Crystal, Symmetry, Method, Remark, Mixing energy relative to GaAl4N5 and InAl4N5 in the I4/m structure [meV per atom]
tetragonal InGaAl8N10, "P4/m, tetragonal", revPBE0, doubtful: it includes the strain energy of another functional's geometry, 11.06